zinc-blende ZnS in F-43m, substitutional nickel impurity at the zinc site (Ni_Zn), total magnetic moment 2 μB for q = 0 and 1 μB for q = -1
functional: HSE
remark: such values missed their lab check
relaxation energy (charge 0, from the geometry of charge -1): 0.26 eV
Huang Rhys factor (charge 0, from the geometry of charge -1): 11
effective phonon energy (charge 0, along the 0/-1 configuration coordinate): 20 meV
relaxation energy (charge -1, from the geometry of charge 0): 0.25 eV
Huang Rhys factor (charge -1, from the geometry of charge 0): 10
effective phonon energy (charge -1, along the 0/-1 configuration coordinate): 20 meV

HfZrO4 (HZO) in Pc, substitutional gallium impurity at the hafnium site complexed with a hydrogen interstitial (Ga_Hf–H_i), polar orthorhombic phase, Hf and Zr in alternate (001) planes, charge -1, spin 1/2, about C1 symmetry, nucleus: Ga with 3 O at 1.87 to 1.99 Å and 1 H at 1.90 Å, part of the defect and with the most spin
functional: DD-PBE0 on HSE06 geometries
remark: this charge is never the stable one; the isotropic part lacks core polarization
isotropic ⁶⁹Ga hyperfine coupling a: 4652 MHz
axial ⁶⁹Ga hyperfine coupling b (A∥ = a + 2b): 76.5 MHz

α-aluminum oxide, iridium interstitial (Ir_i), charge +2, spin 1/2, about Ci symmetry, nucleus: O with 4 Al at 1.88 to 2.08 Å and 1 Ir at 2.22 Å, 2.22 Å from the atom with the most spin, mean of 2 alike
functional: PBEsol on HSE06 geometries
isotropic ¹⁷O hyperfine coupling a: -114 MHz
axial ¹⁷O hyperfine coupling b (A∥ = a + 2b): -26.0 MHz
quadrupole coupling eQVzz/h of ¹⁷O: 1.88 MHz
net spin on the atom (in its Voronoi cell): 0.162 electrons

polar orthorhombic hafnia in Pca2_1, substitutional strontium impurity at the hafnium site complexed with a substitutional titanium impurity at the hafnium site (Sr_Hf–Ti_Hf), lowest formation energy configuration for each q
functional: DD-r2SCAN
remark: the pair may not be bound; not checked against measurements
relaxation volume (charge -3, Fermi level at the valence band top): 15.3 Å³
relaxation volume (charge -3, Fermi level at the conduction band bottom): 9.9 Å³